Relaxed structures from a DFT study of the gas-phase protolysis SiF2(OH)2 + H2O → SiF(OH)3 + HF

They can include metastable forms and fragments. Learned potentials proposed many of the starting structures.

The reactants' complex (2 F, 4 H, 3 O and 1 Si atoms, singlet), relaxed in ωB97X-D3(BJ):
10
pbc="F F F"
O 0.07 -1.228 0.087
H 0.118 -2.176 -0.071
Si -0.81 -0.316 -0.953
O -0.596 1.232 -0.608
H 0.103 1.436 0.047
F -0.393 -0.674 -2.441
F -2.343 -0.709 -0.862
O 1.375 1.05 1.306
H 1.217 0.094 1.261
H 1.259 1.29 2.233
